Computed values

gallium nitride, substitutional Mn impurity at the Ga site paired with a N monovacancy, charge 0, spin 5/2, about Cs symmetry, nucleus: Ga with 4 N at 1.91 to 1.96 Å, 3.19 Å from the atom with the most spin, mean of 2 alike / r²SCAN on HSE06 geometries / quadrupole coupling eQVzz/h of ⁶⁹Ga: -8.97 MHz / net spin on the atom (in its Voronoi cell): 0.011 electrons